| formula | symmetry | case | functional | density of states within about 0.4 eV of the Fermi level [states/eV per atom] |
|---|---|---|---|---|
| PdAu | P-3m1 | 3 + 3 superlattice | DFT (PBEsol) | 0.802 |
| ordered Hf0.25Zr0.25Ti0.5Ge2 | Pmm2, orthorhombic | 1 + 1 superlattice | DFT (PBEsol) | 0.347 |
| Yb2PdPtSb2 | P-4m2, tetragonal | 1 + 1 superlattice | HISS | 0.604 |
| TaNbGaC | Pc | 2 + 2 superlattice | DFT (PBEsol) | 0.333 |
| AlTe (aluminum monotelluride) | Fm-3m, cubic | - | r²SCAN+D3(BJ) | 0.401 |
| Rh2PtAl4 | R-3m | - | LDA (VWN) | 0.281 |
| NbMoAs2 | Imm2, orthorhombic | 1 + 1 superlattice | WC | 0.461 |
| ordered Hf0.5Ti0.5V3 | P21/m, monoclinic | 2 + 2 superlattice | HISS | 0.842 |